splitting of adsorbed SiI into iodine and silicon adatoms on the nickel-terminated (100) face of delta-phase Ni2Si (axes chosen so that b < a < c) by r²SCAN+rVV10//rev-vdW-DF2 (remark: the same calculation in rev-vdW-DF2 missed its lab check; a bond is so stretched that an adsorbate may be little more than its pieces) -> energy barrier for the surface reaction from the adsorbed initial state 0.15 eV
Mg- and Nb-codoped o-ZrO2 (Pca2₁), Mg at 3.12% and Nb at 6.25% of the cation sublattice, no applied stress, random alloy modelled by one Zr29Nb2MgO64 SQS, single-domain, axis convention: 1 the longest axis, 3 parallel to P on the fluorite-referenced branch by DFT-PBEsol (remark: not checked against measurements) -> e33 piezoelectric coefficient -1.59 C m⁻², e31 piezoelectric coefficient -1.82 C m⁻², e32 piezoelectric coefficient -1.86 C m⁻², e15 piezoelectric coefficient -0.29 C m⁻², e24 piezoelectric coefficient 0.81 C m⁻²
low-density amorphous structure of InGaZnO4 at 4.75 grams per cubic centimetre, In atom (neighbours O at 2.03, 2.10, 2.11 and 2.17 Å; nearest metal Zn at 2.95 Å; 2.18 Å from the defect) at an O vacancy (charge +1; the missing O was bonded to 3 In; nearest metals In at 2.2 Å, In at 2.3 Å, In at 3.0 Å, Zn at 3.2 Å and In at 3.7 Å) by DFT-r2SCAN (remark: a learned potential made the glass; this form is never the stable one in HSE06) -> s-orbital spin population in the atom's PAW sphere 0.050 electrons, p component of the local spin magnetization in the PAW sphere 0.029 electrons, d-orbital spin population in the atom's PAW sphere 0.006 electrons
H atom loss from gaseous SeHF to form SeF by CCSD(T)//ωB97X-D3(BJ) (remark: not checked against measurements) -> dissociation energy at 0 K 3.07 eV